Calculated properties

FeCo2Si (space group Fm-3m), (110) surface, 3.9 Å film; CHGNet 0.3.0 (machine-learned potential); E_surf 1.05 J m⁻²
PdSbTe (space group P213), (001) surface, 10.0 Å film; r2SCAN (remark: doubtful: it includes the strain energy of another functional's geometry); E_surf 0.43 J m⁻²
Pb3CdTe4 (space group R-3m), (11-20) surface, 4.5 Å film; PBE (remark: doubtful: it includes the strain energy of another functional's geometry); E_surf 0.12 J m⁻²
NaTh3 (space group Pm-3m), (111) surface, 8.6 Å film; r²SCAN+SOC; E_surf 0.94 J m⁻²
yttrium aluminum indium nitride (YAlInN3) (space group P3m1, trigonal), (11-20) facet, 6.5 Å thin film; PBE (remark: doubtful: it includes the strain energy of another functional's geometry); E_surf 1.56 J m⁻²
zinc-blende indium monophosphide, (110) facet, 8.3 Å thin film; PBE (remark: doubtful: it includes the strain energy of another functional's geometry); E_surf 0.61 J m⁻² [observed: surface energy = 0.86 J/m² (single crystal, (110) face, indentation bend fracture)]
θ-aluminum(III) oxide, (100) facet, 11.6 Å thin film; MACE-MPA-0 (machine-learned potential); E_surf 0.63 J m⁻² [observed: Al2O3 (phase not stated): mean surface energy = 0.905 J/m² (polycrystal)]
zirconium nickel germanide (ZrNiGe2) (space group Pmn21, orthorhombic), (100) facet, 5.9 Å thin film; LDA; E_surf 1.57 J m⁻²
TiCu2 (space group Cmcm), (001) surface, 6.5 Å film; LDA; E_surf 2.00 J m⁻²
HgMg3S3Se (space group P3m1), (11-20) surface, 10.3 Å film; PET-OMAD-S (machine-learned potential); E_surf 0.45 J m⁻²
CoAg (space group R-3m), (11-20) surface, 5.3 Å film; EAM (force field); E_surf 1.34 J m⁻²
FeCo6 intermetallic (space group R-3m, rhombohedral), (11-20) facet, 3.7 Å thin film; PBEsol; E_surf 2.88 J m⁻²
RuRhCoAl3 intermetallic (space group Amm2, orthorhombic), (010) facet, 10.3 Å thin film; PBE (remark: doubtful: it includes the strain energy of another functional's geometry); E_surf 2.32 J m⁻²
zinc aluminum carbide (ZnAl3C3) (space group R3m, rhombohedral), (11-20) facet, 5.1 Å thin film; LDA (remark: doubtful: it includes the strain energy of another functional's geometry); E_surf 1.88 J m⁻²
titanium molybdenum nitride (TiMoN) (space group Imma, orthorhombic), (110) facet, 5.9 Å thin film; SevenNet-l3i5 (machine-learned potential); E_surf 2.16 J m⁻²
sodium silver oxide (NaAgO2) (space group C2/m, monoclinic), (100) facet, 11.2 Å thin film; MACE-MPA-0 (machine-learned potential); E_surf 0.25 J m⁻²